* NbNi4 (I4/m): HISS density of states within about 0.2 eV of the Fermi level 0.535 states/eV per atom
* N2ScZr (P4/mmm), uniaxial strain ∥ [110]: -0.5%: HISS density of states within about 0.2 eV of the Fermi level 0.174 states/eV per atom, mean Fermi velocity 10.94 10⁵ m/s, energy relative to the unstrained cell 0.379 meV/atom, uniaxial stress, positive in tension -2.425 GPa
* Ag2Cu3Ni (P-3m1): optB88-vdW density of states within about 0.2 eV of the Fermi level 0.477 states/eV per atom
* Ge3RuSiW (Cm): HISS+SOC density of states within about 0.2 eV of the Fermi level 0.261 states/eV per atom
* Al2Co2Si (P-3m1), +2% axial strain along [0001] at fixed cross-section: DFT (r2SCAN) density of states within about 0.2 eV of the Fermi level 0.596 states/eV per atom, energy relative to the unstrained cell 4.766 meV/atom, uniaxial stress, positive in tension 5.894 GPa
* Ir2CuAl (Fm-3m): r²SCAN+SOC density of states within about 0.2 eV of the Fermi level 0.923 states/eV per atom
* Y3ZnAl2 (P4/mmm), on the lattice of Sc3ZnAl2: r²SCAN+rVV10+SOC density of states within about 0.2 eV of the Fermi level 0.396 states/eV per atom
* ScTiAl6 (P4/mmm): vdW-DF3-opt1 density of states within about 0.2 eV of the Fermi level 0.369 states/eV per atom